Calculations on missing oxygen atom in an amorphous InGaZnO4 network quenched at 3 K/ps (168-atom supercell, sample 3, E_F at the CBM, referenced to ½O2) with HISS (remark: a learned potential made the glass; not checked against measurements) yield a sum of the lowest formation energy and the long-range migration barrier, charge +2 of 4.58 eV.